Computed values

| compound | space group | method | reflectance at 450 nm [%] | reflectance at 550 nm [%] | reflectance at 633 nm [%] | reflectance at 650 nm [%] |
|---|---|---|---|---|---|---|
| Ag1 Ba6 Mg5 | Cmmm | r2SCAN meta-GGA | 50 | 50 | 43 | 42 |
| Ag1 Ca1 Sr1 Zn1 | F-43m | r2SCAN meta-GGA | 50 | 34 | 52 | 57 |
| Mg | I4/mmm | r2SCAN meta-GGA | 92 | 91 | 92 | 92 |
| Bi1 Ge1 La4 S2 | P2/m | r2SCAN+rVV10 | 33 | 31 | 29 | 29 |
| Co2 Sn3 | P6₃/mmc | r2SCAN meta-GGA | 55 | 53 | 56 | 57 |
| Ag2Pd3Se6 | C2/m | r2SCAN meta-GGA | 59 | 63 | 64 | 64 |
| B4 Ir4 Y1 | P4₂/n | r2SCAN meta-GGA | 45 | 48 | 47 | 47 |
| Ga3 Ge1 Nb2 | C2/m | r2SCAN meta-GGA | 55 | 53 | 53 | 54 |
| La4 P1 Pt1 S2 | P2/m | r2SCAN+rVV10 | 25 | 22 | 18 | 20 |
| Al1 Cu5 Si2 | Pbam | r2SCAN meta-GGA | 52 | 67 | 74 | 75 |
| Ni | Fm-3m | r2SCAN meta-GGA | 71 | 69 | 68 | 69 |
| B2 C1 Ce1 Ir2 | I4/mmm | r2SCAN meta-GGA | 49 | 52 | 54 | 54 |